compound	symmetry	system	functional	remark	result	experiment
orthorhombic CoPd₂ intermetallic	Immm	AFM ↑↑↓↓	PBEsol	-	N(E) within ~0.4 eV of E_F 1.286 states/eV per atom; largest atomic spin magnetic moment 1.990 μ_B	-
orthorhombic SnGe₁₀C₃	Imm2	-	PBEsol	-	N(E) within ~0.4 eV of E_F 0.216 states/eV per atom	-
trigonal V₅S₄Se₆	P3m1	-	HSE06+D3(BJ)	-	N(E) within ~0.4 eV of E_F 0.435 states/eV per atom	-
trigonal Hf₃ZrSb₂As₂	P3̄m1	biaxial ε_∥ = +3%, (101̄0) plane	r2SCAN-L	doubtful: the average over energy may be far from the value at the Fermi level itself, and can even change the other way	N(E) within ~0.4 eV of E_F 0.312 states/eV per atom	-
monoclinic strontium manganese nickel silicide (SrMnNiSi₂)	C2	same cell size and shape as SrMnNiGe₂	r2SCAN	-	N(E) within ~0.4 eV of E_F 0.606 states/eV per atom; spin polarization near E_F -2.67 %; largest atomic spin magnetic moment 2.949 μ_B	-
Ge3Nb3N4O6	Amm2	on the lattice of Zr3Nb3N4O6	r2SCAN	-	N(E) within ~0.4 eV of E_F 0.378 states/eV per atom	-
triclinic cobalt ruthenium nickel silicide (Co₃RuNi₄Si₄)	P1̄	biaxial ε_∥ = -1%, (100) plane	r2SCAN	-	N(E) within ~0.4 eV of E_F 0.749 states/eV per atom; strain energy per atom 2.344 meV per atom; average in-plane stress (σ_xx + σ_yy)/2 (tensile > 0) -3.488 GPa	-
orthorhombic manganese nitride (Mn₂N)	Pbcn	magnetic ordering: ferromagnetic	LDA	-	N(E) within ~0.4 eV of E_F 1.078 states/eV per atom; spin polarization near E_F 10.03 %; largest atomic spin magnetic moment 1.568 μ_B	Mn2N (orthorhombic, Pbcn): ordered moment = 1.6 μB (for Mn, 120 K)
monoclinic vanadium copper telluride (VCuTe₂)	P2₁/m	AFM ↑↑↓↓	r2SCAN	-	N(E) within ~0.4 eV of E_F 0.408 states/eV per atom; largest atomic spin magnetic moment 2.002 μ_B; energy relative to the ferromagnetically initialized solution 77.99 meV per V atom	-
orthorhombic Ta₄CoNi intermetallic	F222	-	MS-B86bl	-	N(E) within ~0.4 eV of E_F 0.888 states/eV per atom	-
orthorhombic Zr₂SeS	Ama2	-	TM	-	N(E) within ~0.4 eV of E_F 0.591 states/eV per atom	-
rhombohedral magnesium mercury selenide (MgHg₅Se₆)	R32	same cell size and shape as MgPb₅Se₆	PBEsol	-	N(E) within ~0.4 eV of E_F 0.292 states/eV per atom	-
orthorhombic Cu₂CdGeS₂Te₂	Ama2	biaxial ε_∥ = +2.4%, (100) plane	r2SCAN	-	N(E) within ~0.4 eV of E_F 0.152 states/eV per atom; strain energy per atom 9.622 meV per atom; average in-plane stress (σ_xx + σ_yy)/2 (tensile > 0) 2.593 GPa	-
orthorhombic AgCo₅Al₆ intermetallic	Cmmm	-	BEEF-vdW	-	N(E) within ~0.4 eV of E_F 0.467 states/eV per atom; spin polarization near E_F 18.84 %; largest atomic spin magnetic moment 0.616 μ_B	-
trigonal Fe₂Co₃Sn intermetallic	P3̄m1	-	r2SCAN	-	N(E) within ~0.4 eV of E_F 0.402 states/eV per atom; spin polarization near E_F -29.75 %; largest atomic spin magnetic moment 3.118 μ_B	-
trigonal tin tungsten sulfide (SnW₂S₈)	P3̄m1	-	rev-vdW-DF2	-	N(E) within ~0.4 eV of E_F 0.562 states/eV per atom	-